Calculated properties

crystal	space group	system	theory	remark	result
Mo(CH2CHCH2)Cp(CO)2 adsorbed on Mo(110)	-	-	r2SCAN+rVV10//rev-vdW-DF2	the same calculation in rev-vdW-DF2 missed its lab check	chemisorption or physisorption energy (negative if bound) -5.74 eV; formation energy ΔEf with respect to solid molybdenum and gaseous CH4, H2O and H2 8.36 eV
YAg2	I4/mmm	r2SCAN structure	r2SCAN + Boltzmann transport with a constant relaxation time	this method missed its lab check on Hall coefficients for a constant mean free path	ordinary low-field Hall coefficient RH for B ∥ a at 295 K (negative for electrons) -3.60 ×10⁻¹⁰ m³/C; ordinary Hall resistivity per unit field ρH/B at 295 K for weak B along c (negative for electron-like conduction) 1.16 ×10⁻¹⁰ m³/C; direction-averaged ordinary low-field Hall coefficient RH at 295 K (negative for electrons) -2.02 ×10⁻¹⁰ m³/C
amorphous In-Ga oxide (In:Ga = 1:1)	-	Ga atom (neighbours O at 1.82, 1.84, 1.86 and 2.19 Å; nearest metal Ga at 2.90 Å; 2.09 Å from the defect) at an O vacancy (charge +1; the missing O was bonded to 3 Ga; nearest metals Ga at 1.9 Å, Ga at 2.1 Å, Ga at 2.3 Å, Ga at 3.3 Å and In at 3.4 Å)	LAK on r2SCAN geometries	a learned potential made the glass; the structure isn't a minimum in HSE06; it may ionize in a larger cell; this form is never the stable one in HSE06	s-channel spin population in the atom's projector augmented-wave sphere 0.014 electrons; p-electron spin moment of the atom within its PAW sphere 0.016 electrons; d-projected spin population within the atomic PAW sphere 0.005 electrons
reaction NH2* + O* → NH* + OH* on the Al/Ni-terminated NiAl(110) surface	-	-	optB88-vdW//rev-vdW-DF2	not checked against measurements	energy of reaction with all species adsorbed separately 0.26 eV
aqueous cleavage of the Si-Si bond of SiH2(OH)-SiH2PH2 (a cluster model of phosphorus-doped silicon) by water	-	3 further explicit waters, in pure water, direct path with no adduct	DLPNO-CCSD(T)/CBS//B3LYP-D4 plus ωB97M-V/SMD solvation	this method missed its lab check	Gibbs free energy of activation ΔG‡ at 25 °C for the greatest climb from the reactants or any previously reached minimum 114.8 kJ mol⁻¹; log₁₀(k_TST/s⁻¹) per bond (pure H₂O, 25 °C) -7.3
amorphous TiO2	-	reaction Ti-O + H2O → Ti-OH + H-O of one molecule with one Ti-O bond, at one 1.92 Å bond picked as typical, with the attacked Ti bonded to 6 O, and the leaving O to 3 Ti at angles of 97° and 155° to the bond	r2SCAN+rVV10	not checked against measurements; a learned potential made the glass; other bonds change too; the search is unsure in glasses with a metal	E(pre-reaction complex) − E(empty glass) − E(free molecule) 0.33 eV
α-cristobalite SiO2(101) with 4.9 OCH3 per nm²	-	reaction OMe* + BuSH → SBu* + MeOH (BuSH = butanethiol), 1.63 nm² cell	ωB97M-V//r2SCAN+rVV10	not checked against measurements	ΔE_rxn (separated reactants → adsorbed products) -0.06 eV; reaction energy from the separated reactants to the separated products 0.36 eV; byproduct desorption energy, E_des 0.42 eV
cubic gallium arsenide	-	silicon-nitrogen pair (Si_As–N_As), charge -1, atom: Si with 4 Ga at 2.37 to 2.42 Å, part of the defect	HSE06 ΔSCF on r2SCAN geometries	such values missed their lab check; one k-point can split like atoms by about 0.3 eV; the frozen core may make Si's shifts 10 to 20% too large	Si 2p core-level shift with respect to Si_Ga in the +1 charge state -2.98 eV
(-111)-oriented monoclinic HfO2 after surface hydroxylation (2.3 × 10¹⁴ terminal and 2.3 × 10¹⁴ bridging OH groups/cm²)	-	Cl atom (in C3H7Cl2Si; bonded to Si; accepting an H bond from O) of reacted Si(nPr)Cl3 (split into C3H7Cl2Si (on Hf and O) and Cl (on Hf)), coverage 0.76 per nm²	PBEsol ΔSCF on r2SCAN+rVV10 geometries	its lab check passed, but had no case like this; other products may be lower	binding energy Eb of the chlorine 2p3/2 level with respect to the vacuum level of the surface without adsorbates (calibrated to one measured line) 205.07 eV
aqueous half-reaction [MoCl3(OH)(H2O)2] + H⁺ + e⁻ ⇌ [MoCl3(H2O)3]	-	-	r2SCAN-D4/SMD//B3LYP-D4 with no outer waters	the same calculation in ωB97M-V/SMD missed its lab check; the method's mean absolute error on like measurements is 0.26 V	E°_red (vs. SHE) 0.13 V
rutile tin dioxide	P4_2/mnm	molybdenum at an interstitial site (Mo_i)	DFT-HSE06	the guest may have taken a host atom's site; this charge state isn't settled	dNN(Mo–O) at q = +6 1.74 Å; dNN(Mo–O) at q = +5 1.83 Å
H abstraction from N2H4* forming NH2NH* and H* on Ru(0001) functionalized with 2.5 acac per nm²	-	1.59 nm² cell, acac: acetylacetonate	harmonic transition-state theory on r2SCAN+rVV10//rev-vdW-DF2	the same calculation in rev-vdW-DF2 missed its lab check on clean surfaces' barriers; the barrier may be too high, as the path starts above the reactants' lowest state	log10(kf/s⁻¹) at 200 °C 2.7; log10(kf/s⁻¹) at 300 °C 4.7; log10(kf/s⁻¹) at 400 °C 6.1; log10 kb (s⁻¹ per site, unit coverages) at 300 °C 7.1